DFT results

r2SCAN+SOC predicts that conduction electrons in Sr₃Lu₄O₉ (R32) has a Seebeck coefficient α for a doping density of 1e+18/cm³ at 300 K of -398 μV K⁻¹, a Seebeck coefficient α for a doping density of 1e+19/cm³ at 300 K of -208 μV K⁻¹ and a Seebeck coefficient α for a doping density of 1e+20/cm³ at 300 K of -67 μV K⁻¹.
r²SCAN gives ordered NiGe₀.₁₂₅Si₀.₈₇₅ (P-1) (remark: without LO-TO splitting) a highest Γ-point phonon frequency of 410 cm-1.
r²SCAN predicts that Zn₃Se₂S (Cc) has a mean on-site interatomic force constant (IFC) for Zn of 103 N/m, a mean on-site interatomic force constant (IFC) for Se of 145 N/m and a mean on-site interatomic force constant (IFC) for S of 148 N/m.
r²SCAN predicts that RhRuF₆ (R-3) (for T = 600 K) has a cubic anharmonicity of the forces at classical thermal amplitudes as a percentage of the harmonic term of 24, a percentage contribution of four-phonon processes to the scattering of heat-carrying phonons of 17 and a coherence contribution to lattice thermal conductivity in percent of 6.